First-principles data

Within r2SCAN, the (110) surface of Y6Al2O in Fm-3m (ending in half a plane of Y over Y2Al2O) is found to have a tensile surface stress τ averaged over in-plane directions of 1.0 N/m. a (010)-oriented Ba$_{2}$SnF$_{8}$ surface in C2/m (terminated by 2 F, with Ba$_{2}$SnF$_{4}$ beneath) was studied in r2SCAN, where its tensile surface stress τ averaged over in-plane directions equals 0.4 N/m. Within r2SCAN, a (001)-oriented cupric selenate surface in P2$_{1}$/m (terminated by O (out of SeO), with Se (out of SeO) and 2 O beneath) is found to have a tensile surface stress τ averaged over in-plane directions of 0.8 N/m. a (21$\bar{3}$1)-oriented V$_{3}$AsTe$_{3}$ surface in P6$_{3}$/m (V-terminated, with Te beneath) was studied in r2SCAN, where its tensile surface stress τ averaged over in-plane directions equals 0.1 N/m. a (10$\bar{1}$0)-oriented CaPdPb surface in P$\bar{6}$2m (Ca-terminated, with Pd beneath) was studied in r2SCAN, where its tensile surface stress τ averaged over in-plane directions equals 0.7 N/m. a (01$\bar{1}$2)-oriented Sc$_{3}$C surface in R$\bar{3}$m (Sc-terminated, with ScC beneath) was studied in r2SCAN, where its tensile surface stress τ averaged over in-plane directions equals 1.2 N/m. a (110)-oriented Ag$_{2}$SnTeSe$_{2}$ surface in Cmc2$_{1}$ (AgSnTeSe-terminated, with Ag beneath) was studied in r2SCAN+rVV10, where its tensile surface stress τ averaged over in-plane directions equals 0.5 N/m. Within r2SCAN, a (010)-oriented Y$_{3}$MgRuIr$_{2}$Zn$_{2}$ surface in Amm2 (Y-terminated, with Ir beneath) is found to have a tensile surface stress τ averaged over in-plane directions of 1.0 N/m. a (110)-oriented manganese disulfate surface in C2/m (O-terminated, with O and S beneath) was studied in r2SCAN+U+rVV10, where its tensile surface stress τ averaged over in-plane directions equals 0.0 N/m. a (010)-oriented CsHg$_{5}$Cl$_{11}$ surface in C2/m (terminated by 2 Cl, with 2 Hg beneath) was studied in r2SCAN+rVV10, where its tensile surface stress τ averaged over in-plane directions equals 0.1 N/m. Within r2SCAN, the (012) surface of NiCu3 in Pmmm (ending in NiCu3 over NiCu3) is found to have a tensile surface stress τ averaged over in-plane directions of 2.1 N/m. Within r2SCAN, the (001) surface of CoAl6 in Cmcm (ending in half a plane of Al over Al) is found to have a tensile surface stress τ averaged over in-plane directions of 3.2 N/m. a (001)-oriented tetragonal Rh$_{2}$CoSb surface (terminated by a half-occupied layer of CoSb, with 2 Rh beneath) was studied in r2SCAN, where its tensile surface stress τ averaged over in-plane directions equals 0.6 N/m. Within r2SCAN, a (100)-oriented Li$_{2}$RhAl surface in F$\bar{4}$3m (terminated by a half-occupied layer of LiAl, with LiRh beneath) is found to have a tensile surface stress τ averaged over in-plane directions of 0.8 N/m. The (010) surface of C6H5Br3Se in C2/c (ending in 2 H over 2 H, 4 C, C2H2, C2H2 and 4 C) was studied in r2SCAN+rVV10, where its tensile surface stress τ averaged over in-plane directions equals 0.0 N/m. a (001)-oriented SrMg$_{2}$Au surface in Cmcm (Mg-terminated, with SrAu beneath) was studied in r2SCAN, where its tensile surface stress τ averaged over in-plane directions equals 0.5 N/m. a (103)-oriented barium iron arsenide surface in I4/mmm (Fe-terminated, with As beneath) was studied in r2SCAN, where its tensile surface stress τ averaged over in-plane directions equals 0.3 N/m. Within r2SCAN, a (011)-oriented aluminum orthoniobate surface in P2/c (O-terminated, with Al beneath) is found to have a tensile surface stress τ averaged over in-plane directions of 0.3 N/m. Within r2SCAN, a (011)-oriented ScGa$_{2}$ surface in Imma (ScGa-terminated, with Ga beneath) is found to have a tensile surface stress τ averaged over in-plane directions of 0.8 N/m. Within r2SCAN, a (01$\bar{1}$2)-oriented LaYPt$_{2}$Ga$_{2}$ surface in P$\bar{3}$m1 (Pt-terminated, with Ga beneath) is found to have a tensile surface stress τ averaged over in-plane directions of 1.3 N/m. a (011)-oriented BaTeS$_{3}$ surface in Pnma (S-terminated, with Ba beneath) was studied in r2SCAN+rVV10, where its tensile surface stress τ averaged over in-plane directions equals 0.0 N/m. Within r2SCAN, a (010)-oriented Al$_{2}$Ti$_{7}$O$_{15}$ surface in C2/m (Al$_{2}$Ti$_{7}$O$_{15}$-terminated, with Al$_{2}$Ti$_{7}$O$_{15}$ beneath) is found to have a tensile surface stress τ averaged over in-plane directions of -0.5 N/m. Within r2SCAN+U, a (011)-oriented MgFe(CO$_{3}$)$_{2}$ surface in P$\bar{1}$ (terminated by 2 O, with MgFeC$_{2}$O$_{2}$ beneath) is found to have a tensile surface stress τ averaged over in-plane directions of 1.2 N/m. Within r2SCAN, the (110) surface of Ti4AlBi2 in I4/mcm (ending in half a plane of Bi over 2 Ti) is found to have a tensile surface stress τ averaged over in-plane directions of 1.1 N/m. Within r2SCAN, the (001) surface of BiIrO4 in P21/c (ending in O over Bi) is found to have a tensile surface stress τ averaged over in-plane directions of 0.2 N/m. Within r2SCAN, the (110) surface of PbTeO3 in P41 (ending in half a plane of Pb2Te2 over O) is found to have a tensile surface stress τ averaged over in-plane directions of 0.4 N/m. The (010) surface of Eu2W3O12 in C2/c (ending in 4 O over 2 O) was studied in r2SCAN, where its tensile surface stress τ averaged over in-plane directions equals 0.4 N/m. Within r2SCAN, the (0001) surface of Hf6CN2 in P-31m (ending in 3 Hf over CN2) is found to have a tensile surface stress τ averaged over in-plane directions of 1.5 N/m. The (001) surface of Sc2GeS4 in Pnma (ending in S over Ge) was studied in r2SCAN, where its tensile surface stress τ averaged over in-plane directions equals 0.5 N/m. Within r2SCAN, a (103)-oriented BaCu$_{2}$As$_{2}$ surface in I4/mmm (Cu-terminated, with As beneath) is found to have a tensile surface stress τ averaged over in-plane directions of 0.4 N/m. Within r2SCAN+rVV10, a (001)-oriented C$_{12}$H$_{6}$KN$_{4}$O$_{2}$S surface in P2$_{1}$/m (H-terminated, with H and C beneath) is found to have a tensile surface stress τ averaged over in-plane directions of 0.0 N/m. Within r2SCAN, the (100) surface of YPS in Pnma (ending in P over YS) is found to have a tensile surface stress τ averaged over in-plane directions of 0.9 N/m.